Computed values

Q: What does HSE06 ΔSCF give for an O atom (bonded to 2 Si at 1.63 to 1.64 Å with an angle of 149°; 1.6 Å from the defect's centre; 0.7 Å into the Si from the interface) at a Si dangling bond (backed by two Si and one O) (charge 0; spin moment 1 μB; 1.3 Å into the Si from the interface) in a stack of SiO2/Si(001) (remark: atoms' shifts narrowly missed their lab check; one small model of the interface; the mean of any spin-split line; includes this model's interface dipole)?
A: The core-level O 1s binding-energy shift (relative to the mean line inside the amorphous SiO2 without the defect) is -1.54 eV.

Task: estimate the LAK ΔSCF on r2SCAN geometries result for an O atom (neighbours Ga at 1.90 Å (which has 4 O), Ga at 1.90 Å (4 O), In at 2.08 Å (6 O); 2.56 Å from the defect) at an O vacancy holding one H (charge -1; as H on metal; the missing O was bonded to 1 In and 2 Ga; nearest metals Ga at 1.8 Å, Ga at 2.0 Å, In at 2.4 Å, Ga at 2.8 Å and In at 3.1 Å) in amorphous In-Ga mixed oxide with a molar In-to-Ga ratio of 2:1 (remark: not checked against measurements; a learned potential made the glass; it may ionize in a larger cell; metals trap two of the electrons, and in HSE06 such forms are almost never as stable as charge +1; without the cell's charged background, about 0.2 eV higher per unit of positive charge).
Answer: core-level O 1s binding-energy shift (relative to its element's mean in the defect-free film) 0.07 eV

Task: estimate the PBEsol ΔSCF on r2SCAN+rVV10 geometries result for an O atom (in CH2O; bonded to H and C; donating an H bond to O) of reacted HCOOH (split into CH2O (on W) and O (on W)) on W(110) with half a monolayer of O adsorbed at three-fold hollows in a (2×1) pattern (adsorbate coverage of 0.88 per nm²) (remark: not checked against measurements; other products may be lower).
Answer: core-level O 1s binding-energy shift (relative to O bonded to H and C in gaseous HCOOH, after adding the adsorbate-free surface's work function) -3.41 eV

Q: What does HSE06 ΔSCF on r2SCAN geometries give for an O atom (neighbours Ga at 1.88 Å (which has 4 O), Ga at 1.89 Å (4 O), Ga at 1.98 Å (4 O); 2.21 Å from the defect) at an O vacancy (charge +2; the missing O was bonded to 1 In and 2 Ga; nearest metals Ga at 2.1 Å, Ga at 2.4 Å, In at 2.5 Å, Ga at 3.6 Å and Ga at 3.6 Å) in amorphous In-Ga mixed oxide with a molar In-to-Ga ratio of 1:5 (remark: not checked against measurements; a learned potential made the glass; includes a lasting rearrangement of the glass; without the cell's charged background, about 0.2 eV higher per unit of positive charge)?
A: The core-level O 1s binding-energy shift (relative to its element's mean in the defect-free film) is 1.09 eV.